First-principles data

When SnSi2Ge3 (#156) is calculated with HSE06 (remark: doubtful), the computed direct gap E_g,dir is 0.299 eV. We ran r²SCAN on ZnCd4SSe4 (Imm2) (+4.5% shear strain between [100] and [010]) (remark: without LO-TO splitting) and found that its highest Γ-point phonon frequency is 270 1/cm. We ran r²SCAN on CuSn2As3 (Cc) and found that its formation energy per atom is -0.11 eV/atom. We ran LDA on the calcium ruthenium nickel silicide CaRuNiSi2 (#119) and found that its formation energy per atom is -0.75 eV/atom. When Cd3Cu (Pmm2) is calculated with PET-OMAD-S (machine-learned potential), the lowest optical-branch frequency at the BZ center (negative for an imaginary mode) is 79.54 1/cm. We ran SevenNet-0 (machine-learned potential) on CdRb2F2I2 (#139) and found that its second-order elastic constant C44 is 4.42 GPa, its ν_VRH is 0.270, its polycrystalline longitudinal sound velocity is 2.319 km/s, its polycrystalline transverse sound velocity is 1.301 km/s and its elastic Debye temperature θ_D is 137.1 K. When Sc2TiZn intermetallic (#123) is calculated with PBEsol, the second-order elastic constant C13 is 66.91 GPa, the second-order elastic constant C33 is 112.5 GPa, the second-order elastic constant C44 is 65.59 GPa, the ν_VRH is 0.272, the polycrystalline longitudinal sound velocity is 5.558 km/s and the polycrystalline transverse sound velocity is 3.110 km/s. We ran PBEsol on Au7Cu intermetallic (#225) and found that its incompressibility is 173 GPa. We ran r²SCAN+rVV10 on Ti3MoCuNi intermetallic (#139) (+1% (110) biaxial strain) and found that its average DOS within approximately ±0.4 eV of the Fermi level is 1.049 states/eV per atom, its total energy per atom referenced to zero strain is 1.459 meV/atom and its average in-plane normal stress (+ tensile, − compressive) is 1.865 GPa. When TaSn intermetallic (#139) is calculated with PBEsol, the volume is 22.1 Å3/atom. When CsKSe (P4/nmm) is calculated with r²SCAN, the effective mass of electrons is 0.29 m_e. We ran HISS on Mg3Te2S (#9) (external pressure of 0.5 GPa) and found that its computed band-gap energy is 3.61 eV. When silicon (Si) (#11) (external pressure of 4 GPa) is calculated with TASK, the computed band-gap energy is 0.60 eV. Measurements on Si (phase not stated) at ambient pressure find a band gap of 1.17 eV (near 0 K). We ran r²SCAN on LaSeF (P63mc) and found that its lowest optical-branch frequency at the BZ center (negative for an imaginary mode) is 28.68 1/cm, its orientationally averaged electronic relative permittivity ε_r,∞ is 4.666, its orientationally averaged refractive index in the long-wavelength limit is 2.160 and its Δn (n_e − n_o) is 0.131. We ran PBEsol on the sodium lithium tantalum sulfide Na2LiTaS4 (#111) (remark: without LO-TO splitting) and found that its highest Γ-point phonon frequency is 443 1/cm. We ran PET-OMAD-S (machine-learned potential) on AlB2-type scandium diboride (#191) (remark: without LO-TO splitting) and found that its highest Γ-point phonon frequency is 767 1/cm. When ReIn intermetallic (#191) is calculated with SevenNet-0 (machine-learned potential) (remark: without LO-TO splitting), the highest Γ-point phonon frequency is 163 1/cm. We ran MS-PBEl on the calcium cadmium zinc selenide Ca2CdZnSe4 (#160) and found that its harmonic mean of the directional hole effective masses is 0.532 m_e. We ran AM05 on the scandium yttrium oxide Sc3YO6 (#148) and found that its volume is 12.6 Å3/atom. When Mn2CoZn intermetallic (#99) is calculated with r²SCAN, the lowest optical-branch frequency at the BZ center (negative for an imaginary mode) is 166.4 1/cm. When Ag2MgSiSe4 (#82) is calculated with HSE06, the computed band-gap energy is 2.18 eV. When SrPt5 (P6/mmm) is calculated with LDA (remark: without LO-TO splitting), the highest Γ-point phonon frequency is 223 1/cm. We ran PET-OMat-S (machine-learned potential) on AuGeP (P3m1) and found that its formation energy per atom is 0.09 eV/atom. When Mg3GeSe4 (#121) is calculated with PET-OMAD-S (machine-learned potential), the second-order elastic constant C11 is 47.56 GPa, the second-order elastic constant C12 is 41.31 GPa, the second-order elastic constant C13 is 41.94 GPa, the second-order elastic constant C33 is 44.57 GPa and the second-order elastic constant C44 is -12.20 GPa. We ran PBEsol on InGa2PBi2 (#119) and found that its volume is 29.3 Å3/atom. When GaKSiS4 (#82) is calculated with r²SCAN (remark: doubtful), the effective mass of electrons is 1.65 m_e. We ran r²SCAN on InAgSe2O8 (#12) and found that its volume is 14.6 Å3/atom. When BaAu2 intermetallic (#191) (constrained to the BaCu2 lattice) is calculated with HSE06 (remark: without LO-TO splitting), the highest Γ-point phonon frequency is 178 1/cm. We ran PBEsol on Sr2CaLaIr intermetallic (#123) (remark: without LO-TO splitting) and found that its highest Γ-point phonon frequency is 150 1/cm. We ran PBEsol on KGeP (#186) and found that its computed band-gap energy is 0.72 eV. When D022 Pd3Nb (strained +5.4% in shear between [110] and [001]) is calculated with PBEsol (remark: without LO-TO splitting), the highest Γ-point phonon frequency is 214 1/cm. When the barium calcium arsenide Ba3Ca2As4 (#12) is calculated with SOGGA11-X, the computed direct gap E_g,dir is 2.020 eV.